Task: estimate the r2SCAN+D3(BJ) result for TaNbO2I6 (Cm).
Answer: volume 31 Å³ per atom

Q: What does r2SCAN give for Ca2TaN3 (C2/c)?
A: The volume is 15 Å³ per atom.